First-principles data

formula	case	theory	remark	result
SiO₂ with an underlying Si₃N₄ layer	O vacancy (charge 0; 5.1 Å into the amorphous SiO2 from the interface; nearest its centre are Si at 1.3 Å, Si at 1.3 Å and O at 2.1 Å) in a stack	PBEsol on HSE06 geometries	atoms' shifts narrowly missed their lab check; one small model of the interface	initial-state Si 2p binding-energy shift caused by the defect (mean over 2 atoms 1.3 Å from the defect's centre) -0.04 eV; initial-state O 1s binding-energy shift caused by the defect (one atom 2.1 Å from the defect's centre) 0.13 eV; initial-state O 1s binding-energy shift caused by the defect (one atom 2.3 Å from the defect's centre) 0.06 eV; initial-state O 1s binding-energy shift caused by the defect (one atom 2.4 Å from the defect's centre) 0.09 eV; initial-state O 1s binding-energy shift caused by the defect (one atom 2.5 Å from the defect's centre, the lower in value of 2 sorts there) -0.02 eV; initial-state O 1s binding-energy shift caused by the defect (one atom 2.5 Å from the defect's centre, the higher in value of 2 sorts there) 0.04 eV
Si₀.₇₅Ge₀.₂₅(001) channel strained to Si with HfO₂/SiO₂ as gate dielectric	interstitial H (charge 0; spin moment 1 μB; 1.4 Å into the amorphous SiO2 from the Si0.75Ge0.25/SiO2 interface at the channel's lower face; nearest its centre are H at 0.0 Å, Si at 1.5 Å and H at 2.4 Å) in a stack	PBEsol on HSE06 geometries	atoms' shifts narrowly missed their lab check; one small model of the interface; the alloy is an ordered stand-in	initial-state Si 2p binding-energy shift caused by the defect (one atom 1.5 Å from the defect's centre) -0.14 eV; initial-state O 1s binding-energy shift caused by the defect (one atom 2.5 Å from the defect's centre) 0.05 eV; initial-state O 1s binding-energy shift caused by the defect (one atom 2.7 Å from the defect's centre) -0.02 eV; initial-state O 1s binding-energy shift caused by the defect (mean over 2 atoms 3.0 Å from the defect's centre) 0.02 eV; initial-state Ge 2p binding-energy shift caused by the defect (one atom 3.1 Å from the defect's centre) 0.03 eV; initial-state Si 2p binding-energy shift caused by the defect (mean over 2 atoms 3.3 Å from the defect's centre) -0.03 eV
SiO₂ on the polar planes of SiC (4H polytype)	O vacancy (charge +2; 2.5 Å into the amorphous SiO2 from the interface at the C face (000-1) of 4H-SiC; nearest its centre are Si at 2.1 Å, O at 2.2 Å and O at 2.6 Å) in a stack	PBEsol on HSE06 geometries	atoms' shifts narrowly missed their lab check; one small model of the interface; atoms move off their sites	initial-state Si 2p binding-energy shift caused by the defect (one atom 3.4 Å from the defect's centre) 1.24 eV; initial-state Si 2p binding-energy shift caused by the defect (one atom 3.7 Å from the defect's centre) 1.12 eV; initial-state Si 2p binding-energy shift caused by the defect (one atom 3.8 Å from the defect's centre) 1.27 eV; initial-state Si 2p binding-energy shift caused by the defect (one atom 3.9 Å from the defect's centre) 0.86 eV
pseudomorphic Si₀.₅Ge₀.₅ layer on the Si(001) substrate	interstitial H (charge -1; 0.5 Å into the Si from the interface; nearest its centre are H at 0.0 Å, Si at 1.6 Å and Si at 2.5 Å) in a stack	PBEsol on HSE06 geometries	atoms' shifts narrowly missed their lab check; one small model of the interface	initial-state Si 2p binding-energy shift caused by the defect (one atom 1.6 Å from the defect's centre) -0.44 eV; initial-state Si 2p binding-energy shift caused by the defect (mean over 2 atoms 2.5 Å from the defect's centre) -0.27 eV; initial-state Ge 2p binding-energy shift caused by the defect (one atom 2.5 Å from the defect's centre) -0.30 eV; initial-state Si 2p binding-energy shift caused by the defect (mean over 2 atoms 2.6 Å from the defect's centre) -0.39 eV; initial-state Si 2p binding-energy shift caused by the defect (one atom 2.7 Å from the defect's centre) -0.39 eV; initial-state Si 2p binding-energy shift caused by the defect (mean over 3 atoms 2.9 Å from the defect's centre) -0.21 eV
SiO2 on Si(001)	P on Si's site with added H (charge 0; 3.2 Å into the Si from the interface; nearest its centre are H at 1.1 Å, P at 1.1 Å and Si at 2.4 Å) in a stack	PBEsol on HSE06 geometries	atoms' shifts narrowly missed their lab check; one small model of the interface	initial-state Si 2p binding-energy shift caused by the defect (one atom 4.1 Å from the defect's centre) 0.01 eV; initial-state Si 2p binding-energy shift caused by the defect (one atom 4.2 Å from the defect's centre) 0.04 eV; initial-state Si 2p binding-energy shift caused by the defect (mean over 2 atoms 4.5 Å from the defect's centre) -0.04 eV; initial-state Si 2p binding-energy shift caused by the defect (one atom 4.8 Å from the defect's centre) -0.15 eV